Computed values

According to r²SCAN, the (111) surface of MoZn3 (Pm-3m, cubic) (11.0 Å thick film) has a calculated band-gap energy of 0.00 eV.

At the HSE level, AcOH (F-43m, cubic) shows a calculated band-gap energy of 4.90 eV.

According to GGA-PBEsol, Ni2ZnSn3Pb (Cm) has a calculated band-gap energy of 0.00 eV.

According to HISS, the (100) surface of Fr2MgF4 (I4/mmm, tetragonal) (4.2 Å thick film) has a calculated band-gap energy of 7.49 eV.